DFT results

* PbSiN2 (space group P-6m2): optB88-vdW (remark: doubtful: it includes the strain energy of another functional's geometry) formation energy 0.98 eV/atom
* Ge2SbGaTe5 (space group P3m1), -2.4% biaxial strain in the (0001) plane: rev-vdW-DF2 density of states within about 0.2 eV of the Fermi level 0.349 states/eV per atom, energy relative to the unstrained cell 7.627 meV/atom, mean in-plane stress, positive in tension -1.840 GPa